DFT results

| formula | symmetry | theory | remark | result |
|---|---|---|---|---|
| Y4CuS2 | Cmcm | r2SCAN | - | volume 24 Å³/atom |
| monoclinic NiIrGa | C2/m, no. 12 | r2SCAN | metallic, and in good metals electrons carry most of the heat | bulk over shear modulus 2.67; longitudinal sound speed 4.99 km/s; transverse sound speed 2.49 km/s; mean sound speed 2.80 km/s; Debye temperature 355 K; minimum lattice thermal conductivity 1.0 W/(m K) |
| tetragonal LiBiCu₂F₈ | I422, no. 97 | HSE06 | - | calculated least direct gap 4.94 eV; calculated band gap with spin-orbit coupling 4.77 eV |
| tetragonal NiCu₂Al₄ | I4/mmm, no. 139 | r2SCAN | - | colour CIELAB (L*) 83; colour CIELAB (a*) -3; colour CIELAB (b*) 0.00; colour CIELAB (C*) 3 |
| monoclinic Ba₅Si | C2/m, no. 12 | r2SCAN | - | net moment 0.0 μB/atom |
| tetragonal CaMg₈Cu₄ | I4/mmm, no. 139 | r2SCAN | - | energy of formation -0.1 eV/atom |
| monoclinic Ca₅CuO₆ | C2/m, no. 12 | r²SCAN+U | - | energy above hull 79 meV/atom; density 3.81 g/cm³ |
| rhombohedral Y₃MgFe₈ | R3m, no. 160 | r2SCAN | - | mean Bader basin volume (Y) 15.1 Å³; mean Bader basin volume (Mg) 6.5 Å³; mean Bader basin volume (Fe) 17.8 Å³ |
| Tl3Nd2NpS6 | C2/m | r²SCAN+rVV10 shifted to the HSE06 gap | 4f levels left out | calculated onset above band gap 0.03 eV; onset of direct absorption at 10 per μm 2.48 eV; direct absorption at 589 nm 0.00 per μm; efficiency of an ideal solar cell 0.5 μm thick by direct absorption 15.3 % |
| tetragonal PbZrO₃ (lead(II) zirconate) | I4/mcm, no. 140 | r2SCAN | - | electron mass (in the ab plane) 0.29 m_e; electron mass (along c) 0.51 m_e |
| monoclinic CaV₂O₂F₈ | C2/m, no. 12 | r²SCAN+rVV10 | - | mean electron mass 15.00 m_e |
| CaWF6 | R-3 | r²SCAN+U | - | mean electron mass 17.00 m_e |